isolated Sc atom on substrate-free 1T-TiS₂ single layer with a cross-layer S vacancy pair on nearest-neighbour top and bottom sites was studied in rev-vdW-DF2 on r2SCAN+rVV10 geometries (remark: not checked against measurements; the empty opening is metastable; assumes that the spin changes freely; at its deepest site the atom has taken the place of one Ti, which it pushed off), where its barrier to pass through the sheet from its deepest site equals 1.17 eV.
1T-PtS₂ monolayer, free-standing, with one top-side S point vacancy and one Sc atom was studied in rev-vdW-DF2 on r2SCAN+rVV10 geometries (remark: not checked against measurements; at its deepest site the atom has taken the place of one Pt, which it pushed off; a lower state that displaces an atom of the sheet isn't counted), where its barrier to pass through the sheet from its deepest site equals 2.00 eV.
V/GaS monolayer with one upper-face S monovacancy (one V atom, no substrate) was studied in rev-vdW-DF2 on r2SCAN+rVV10 geometries (remark: not checked against measurements), where its barrier to pass through the sheet from its deepest site equals 2.76 eV.
Within r2SCAN+rVV10, one niobium atom on an unsupported, defect-free monolayer of 1T-SnS₂ (remark: not checked against measurements; may not be converged; assumes that the spin changes freely; a lower state that displaces an atom of the sheet isn't counted) is found to have a barrier to pass through the sheet from its deepest site of 1.88 eV.